Calculated properties

| Crystal | Case | Theory | Magnetic moment within the MoCl5's atomic spheres (at 810.12 fs) [μB] | Magnetic moment within the MoCl5's atomic spheres (at 958.75 fs) [μB] |
|---|---|---|---|---|
| monolayer of MoS2, then modified (added Cl: 8.6 per nm²) | recoil ejection of MoCl5 from the surface, kick along the outward normal to the group MoCl5 as a whole, which has 1 Mo-S bond to the surface and whose Mo lies 1.66 Å below the highest atom, 1.40 nm² cell at 0 K, one trajectory after a recoil of 1.24 eV | r2SCAN molecular dynamics | 0.92 | 0.92 |